DFT results

MgSb2O4 (P42/mbc) by DFT-r2SCAN => phonon cutoff frequency 751 cm⁻¹, phonon band centre 339 cm⁻¹, Debye temperature from the mean phonon frequency 651 K, largest phonon DOS gap 25 cm⁻¹, zero-point energy 63.1 meV/atom, constant-volume specific heat capacity at 298 K 0.409 J/(g K)
vanadium dioxide(M1) (P2_1/c) by r²SCAN+U => phonon cutoff frequency 826 cm⁻¹, phonon band centre 383 cm⁻¹, Debye temperature from the mean phonon frequency 735 K, largest phonon DOS gap 13 cm⁻¹, zero-point energy 71.3 meV/atom, constant-volume specific heat capacity at 298 K 0.672 J/(g K); vs experimental value: Debye temperature = 750 K
ordered SrTe0.25S0.75 (R-3m) by r²SCAN+rVV10 => phonon cutoff frequency 275 cm⁻¹, highest zone-centre LO frequency 275 cm⁻¹, phonon band centre 145 cm⁻¹, Debye temperature from the mean phonon frequency 277 K, largest phonon DOS gap 0 cm⁻¹, zero-point energy 26.9 meV/atom
BaMoF6 (P-1) by r²SCAN+U => phonon cutoff frequency 631 cm⁻¹, highest zone-centre LO frequency 631 cm⁻¹, phonon band centre 258 cm⁻¹, Debye temperature from the mean phonon frequency 495 K, largest phonon DOS gap 150 cm⁻¹, zero-point energy 48.0 meV/atom
Y2Ir2O7 (Fd-3m) by DFT-r2SCAN (remark: may be too low, without LO-TO splitting) => phonon cutoff frequency 682 cm⁻¹
NdBO3 (P-1) by DFT-r2SCAN => phonon cutoff frequency 1448 cm⁻¹, highest zone-centre LO frequency 1448 cm⁻¹, phonon band centre 494 cm⁻¹, Debye temperature from the mean phonon frequency 948 K, largest phonon DOS gap 215 cm⁻¹, zero-point energy 91.9 meV/atom
NaAg(CN)2 (C2/c) by DFT-r2SCAN => phonon cutoff frequency 2221 cm⁻¹, phonon band centre 429 cm⁻¹, Debye temperature from the mean phonon frequency 823 K, largest phonon DOS gap 1774 cm⁻¹, zero-point energy 79.8 meV/atom, constant-volume specific heat capacity at 298 K 0.656 J/(g K)
Cs3Ca2MgCl9 (P-3m1) by r²SCAN+rVV10 => phonon cutoff frequency 330 cm⁻¹, highest zone-centre LO frequency 330 cm⁻¹, phonon band centre 137 cm⁻¹, Debye temperature from the mean phonon frequency 263 K, largest phonon DOS gap 0 cm⁻¹, zero-point energy 25.5 meV/atom
La3MnAlS7 (P6_3) by DFT-r2SCAN => phonon cutoff frequency 493 cm⁻¹, highest zone-centre LO frequency 491 cm⁻¹, phonon band centre 198 cm⁻¹, Debye temperature from the mean phonon frequency 379 K, largest phonon DOS gap 65 cm⁻¹, zero-point energy 36.8 meV/atom
CoPt3O8 (R-3m) by r²SCAN+rVV10 => phonon cutoff frequency 652 cm⁻¹, highest zone-centre LO frequency 634 cm⁻¹, phonon band centre 431 cm⁻¹, Debye temperature from the mean phonon frequency 826 K, largest phonon DOS gap 12 cm⁻¹, zero-point energy 80.1 meV/atom
Zr3O3N2 (Cmc2_1) by DFT-r2SCAN => phonon cutoff frequency 863 cm⁻¹, highest zone-centre LO frequency 863 cm⁻¹, phonon band centre 370 cm⁻¹, Debye temperature from the mean phonon frequency 711 K, largest phonon DOS gap 21 cm⁻¹, zero-point energy 68.9 meV/atom
LaAgSe2 (P21/c) by r²SCAN+rVV10 => phonon cutoff frequency 207 cm⁻¹, highest zone-centre LO frequency 207 cm⁻¹, phonon band centre 115 cm⁻¹, Debye temperature from the mean phonon frequency 220 K, largest phonon DOS gap 0 cm⁻¹, zero-point energy 21.3 meV/atom
ditungsten nitride (W2N) (P6_3/mmc) by DFT-r2SCAN => phonon cutoff frequency 609 cm⁻¹, phonon band centre 285 cm⁻¹, Debye temperature from the mean phonon frequency 547 K, largest phonon DOS gap 215 cm⁻¹, zero-point energy 53.0 meV/atom, constant-volume specific heat capacity at 298 K 0.163 J/(g K)
Nb5Pd4P4 (I4/m) by DFT-r2SCAN => phonon cutoff frequency 404 cm⁻¹, phonon band centre 208 cm⁻¹, Debye temperature from the mean phonon frequency 398 K, largest phonon DOS gap 41 cm⁻¹, zero-point energy 38.6 meV/atom, constant-volume specific heat capacity at 298 K 0.290 J/(g K)
BaGaAlS4 (P4/nbm) by r²SCAN+rVV10 => phonon cutoff frequency 501 cm⁻¹, highest zone-centre LO frequency 501 cm⁻¹, phonon band centre 227 cm⁻¹, Debye temperature from the mean phonon frequency 436 K, largest phonon DOS gap 49 cm⁻¹, zero-point energy 42.3 meV/atom
ZrTi2Ga4 (I4/mmm) by DFT-r2SCAN => phonon cutoff frequency 329 cm⁻¹, phonon band centre 180 cm⁻¹, Debye temperature from the mean phonon frequency 346 K, largest phonon DOS gap 0 cm⁻¹, zero-point energy 33.5 meV/atom, constant-volume specific heat capacity at 298 K 0.349 J/(g K)